Calculations on CuInP$_2$S$_6$-structured CuInP$_2$S$_6$ in the monolayer limit (uniform polarization reversal at fixed lattice) with PBEsol (remark: not checked against measurements) yield a switching barrier of 217.45 meV per 10-atom cell.